Compound & Symmetry & System & Functional & Remark & Result \\
\hline
cobalt (Co) & - & (111) film, ~8 Å thick, outermost Co replaced by Ni & DFT-LDA & - & density of states within about 0.2 eV of the Fermi level 1.448 states/eV per atom; spin polarisation near the Fermi level -76.48 %; largest spin moment on one atom 1.675 μB \\
NbSSe & P-3m1 & sheet, N = 4 layers & DFT-LDA & - & density of states within about 0.2 eV of the Fermi level 0.880 states/eV per atom \\
TaAl12 & - & (001) film, ~8 Å thick, outermost Al replaced by Ag & PW91 & doubtful & density of states within about 0.2 eV of the Fermi level 0.547 states/eV per atom \\
rock-salt cadmium selenide & - & (110) surface, 9.9 Å thick & DFT-LDA & - & density of states within about 0.2 eV of the Fermi level 0.226 states/eV per atom \\
HfCoNiSi2 & C2/m & (010) surface, 7.4 Å thick & WC & - & density of states within about 0.2 eV of the Fermi level 0.938 states/eV per atom \\
MoSTe & P3m1 & sheet, N = 4 layers & r2SCAN+rVV10 & doubtful & density of states within about 0.2 eV of the Fermi level 0.080 states/eV per atom \\
Ta2VC3 & P-3m1 & (10-10) surface, 8.1 Å film & vdW-DF-C09 & - & density of states within about 0.2 eV of the Fermi level 0.417 states/eV per atom \\
TiNbCu2 & P2/m & (100) surface, 9.6 Å thick & DFT-LDA & - & density of states within about 0.2 eV of the Fermi level 1.081 states/eV per atom \\